Simulation summary

| Crystal | Space group | Case | Functional | Remark | Maximum zone-center phonon frequency (no LO-TO splitting) [cm^-1] |
|---|---|---|---|---|---|
| Ti2V3Cu | R-3m | - | PBEsol | without LO-TO splitting | 359 |
| Ca2MnZnO2SeS | P3m1 | - | MACE-MPA-0 (machine-learned potential) | without LO-TO splitting | 567 |
| Cs2NiIClBr2 | Pm | - | PBEsol | without LO-TO splitting | 338 |
| Cu2GeSb2 | I-42d | - | PET-OMat-S (machine-learned potential) | without LO-TO splitting | 222 |
| PdAgZnIn | F-43m | - | PET-OMat-S (machine-learned potential) | without LO-TO splitting | 145 |
| RuCu2Pt2Pd4 | Imm2 | - | PET-OMat-S (machine-learned potential) | without LO-TO splitting | 202 |
| Ca3YTe4 | Cmmm | - | PBEsol | without LO-TO splitting | 206 |
| Ag15P4S16Cl3 | I-43d | -3% biaxial strain in the (110) plane | PBEsol | without LO-TO splitting | 540 |
| Nb3W | Immm | - | PET-OMat-S (machine-learned potential) | without LO-TO splitting | 227 |
| SnSi5C6 | P-4m2 | - | PET-MAD-S 1.6 (machine-learned potential) | without LO-TO splitting | 878 |
| TaNb5C6 | R32 | - | PET-OMat-S (machine-learned potential) | without LO-TO splitting | 641 |
| Cr3Al2B2 | Cmmm | - | PET-OMat-S (machine-learned potential) | not the ground state; without LO-TO splitting | 874 |
| CoAuSn6 | R-3 | - | SevenNet-0 (machine-learned potential) | without LO-TO splitting | 200 |
| BaSr2RhO5 | Immm | - | PET-MAD-S 1.6 (machine-learned potential) | without LO-TO splitting | 657 |
| Zn3Cd3Se5Te | C2/m | - | PET-MAD-S 1.6 (machine-learned potential) | without LO-TO splitting | 194 |
| C5H10N2O6 | P21 | at 4 GPa | CHGNet 0.3.0+D3(BJ) (machine-learned potential) | doubtful: it relaxed to a cell whose proportions differ from the given one's by over 8%; without LO-TO splitting | 3460 |
| TaMoW2 | Fm-3m | - | PET-MAD-S 1.6 (machine-learned potential) | without LO-TO splitting | 194 |
| InP3N4 | Cm | - | SevenNet-0 (machine-learned potential) | doubtful: it relaxed to a cell whose proportions differ from the given one's by over 8%; without LO-TO splitting | 784 |
| NaLaTi2O6 | P4/mmm | - | MACE-MPA-0 (machine-learned potential) | without LO-TO splitting | 781 |
| TiSiO4 | I-4m2 | - | MACE-MPA-0 (machine-learned potential) | without LO-TO splitting | 775 |
| Mn2Fe3Pt2Co | Pmm2 | - | PBEsol | without LO-TO splitting | 310 |
| Mn2N | P42/mnm | - | PET-OMat-S (machine-learned potential) | without LO-TO splitting | 534 |
| HfPt7 | I4/mmm | - | GFN1-xTB (tight binding) | without LO-TO splitting | 137 |
| MoRh2Ga | I4/mmm | - | MACE-MPA-0 (machine-learned potential) | without LO-TO splitting | 205 |